Computed values

orthorhombic CrNbS4 (space group Cmmm), -2.25% biaxial strain in the (001) plane, other dimensions held by DFT (PBEsol) -> density of states N(E) averaged over approximately E_F ± 0.2 eV 0.532 states/eV per atom, degree of spin polarisation around E_F 15.85 %, maximum local spin moment 2.060 μB, strain energy per atom 15.74 meV/atom, mean biaxial stress (tension positive) -6.242 GPa
rhombohedral ordered PbSe0.5Te0.5 (space group R-3m), -1% biaxial strain in the (0001) plane by GFN1-xTB (tight binding) -> min. optical phonon freq. at Γ (imag. as negative) -45.54 1/cm
ScGaAl2O6 (space group R3) by SevenNet-l3i5 (machine-learned potential) -> bulk modulus B_0 200 GPa
rhombohedral ordered Cd0.5Mg0.5O (space group R-3m) by DFT (r2SCAN) -> atomic volume 11.2 Å³/atom